First-principles data

[r2SCAN+rVV10] Pu2SrS4 [Cmcm]: number of electrons in occupied 6d states per Pu atom = 2.0, number of electrons in occupied 5f states per Pu atom = 5.3, Pu 5f-band center vs. VBM (occupied states) = -0.87 eV, number of electrons in occupied 3p states per S atom = 4.7, S 3p-band center vs. VBM (occupied states) = -3.00 eV